DFT results

Compound  Theory  Remark  Adsorption free energy in the harmonic approximation at 200 °C and 10 Pa [eV]  Adsorption free energy in the harmonic approximation at 300 °C and 10 Pa [eV]  Adsorption free energy in the harmonic approximation at 400 °C and 10 Pa [eV]
CH<sub>3</sub>C(CH<sub>3</sub>)NH on the (111) surface of molybdenum  optB88-vdW//rev-vdW-DF2  the same calculation in rev-vdW-DF2 missed its lab check on binding energies  -0.72  -0.44  -0.16